Simulation summary

| Compound | Symmetry | Case | Functional | Remark | Result |
|---|---|---|---|---|---|
| Si | - | substitutional Cl, charge 0, spin 1/2, about C1 symmetry, nucleus: Si with 3 Si at 2.31 Å, 4.35 Å from the atom with the most spin | DD-PBE0 on HSE06 geometries | may be spin-contaminated; rough, as it's sensitive to the k-mesh; the isotropic part lacks core polarization | isotropic ²⁹Si hyperfine coupling a 58.6 MHz; axial ²⁹Si hyperfine coupling b (A∥ = a + 2b) 28.7 MHz |
| acetic acid adsorbed on bare anatase TiO2(001) | - | coverage 0.78 per nm², reacted: split into C2H3O2 (on Ti) and H (on O), 1 O-H bond opened | r2SCAN+rVV10 | the real surface's reconstruction is left out; the surface is metastable, as it has a lower form; other products may be lower | reactive adsorption energy from the gas (negative if exothermic) -2.86 eV |
| hexagonal GeO2 | - | germanium–oxygen divacancy (V_Ge–V_O), charge -2 | r²SCAN | such values missed their lab check; an unsure alignment | initial-state O 1s binding-energy shift from the perfect crystal (one atom 0.7 Å from the defect's centre) -1.04 eV; initial-state Ge 2p binding-energy shift from the perfect crystal (one atom 1.2 Å from the defect's centre) -0.72 eV; initial-state Ge 2p binding-energy shift from the perfect crystal (one atom 2.2 Å from the defect's centre) -0.93 eV; initial-state O 1s binding-energy shift from the perfect crystal (mean over 2 atoms 2.4 Å from the defect's centre) -0.99 eV; initial-state O 1s binding-energy shift from the perfect crystal (one atom 2.5 Å from the defect's centre) -0.88 eV; initial-state O 1s binding-energy shift from the perfect crystal (one atom 3.0 Å from the defect's centre) -1.02 eV |
| HfO2 on (001)-oriented Ge | - | O atom (bonded to 3 Hf at 2.05 to 2.20 Å; 3.4 Å from the defect's centre; 1.9 Å into the amorphous HfO2 from the interface) at a Ge dangling bond (backed by three Ge) (charge -1; 0.2 Å into the Ge from the interface) in a stack | PBEsol ΔSCF on HSE06 geometries | atoms' shifts narrowly missed their lab check; one small model of the interface; includes a wider rearrangement of the stack | core-level O 1s binding-energy shift (relative to the mean line inside the amorphous HfO2 without the defect) -0.74 eV; initial-state part of the O 1s shift (relative to the mean line inside the amorphous HfO2 without the defect) -0.47 eV; final-state (screening) part of the O 1s shift (relative to the mean line inside the amorphous HfO2 without the defect) -0.27 eV |
| Ta5N6 | P63/mcm | added Sb atom, having taken the site of one Ta, which it pushed off | r²SCAN | - | Bader charge of Sb 1.94 e; magnetic moment of Sb 0 μB; relaxation volume 15.8 Å³; shortest Sb-N distance 2.08 Å |
| bare tetragonal SrTiO3(001), SrO-ended | - | ordered monolayer of the carboxylic acid C9H18O2 (R-COOH → RCOO* + H*, R = octyl, H* on a surface anion), 3.3 molecules per nm², 1 per cell | r2SCAN+rVV10 on rev-vdW-DF2 geometries | this kind of calculation missed its lab check; such changes were mostly too negative | change in work function on coating (the step in the vacuum level, with no band bending) 1.63 eV |
| a-SiO2 (4.1 OH/nm²) | - | band of the antisymmetric Si-C stretch of CH3 bonded to Si (mixed with the skeletal bend at Si bonded to two C and two O; rock of CH3 bonded to Si; one mode per cell) at the reacting site after the step O-H* + SiMe3(OMe) → O-SiMe2(OMe)* + CH4, 1.5 nm² cell | r2SCAN+rVV10 | such values missed their lab check in r2SCAN+rVV10; one small patch, and a learned potential made the glass; the product may have lower forms | harmonic wavenumber 823 cm-1; harmonic wavenumber with D in place of H 740 cm-1 |
| one N atom on free-standing single-layer 1H-MoS2 bearing one top-face O-for-S substitution | - | at its deepest site | r2SCAN+rVV10 | bonds of the sheet break open | height above the sheet's mid-plane 1.51 Å; Bader charge of N -1.28 e; magnetic moment in the PAW sphere of N 0.12 μB; shortest distance from the guest N to the sheet's S 1.59 Å; shortest distance from the guest N to the sheet's Mo 2.08 Å; largest displacement of an atom of the sheet 0.86 Å |